Crystal & Space group & Functional & Result \\
\hline
ZnSiN2 & P-6m2 & PBE & density of states within about 0.2 eV of the Fermi energy 0.279 states/eV per atom; mean Fermi speed 5.109 10⁵ m/s \\
beta-Ti & - & r2SCAN & density of states within about 0.2 eV of the Fermi energy 2.209 states/eV per atom; mean Fermi speed 2.963 10⁵ m/s; ΔE vs. HCP 136.3 meV atom⁻¹ \\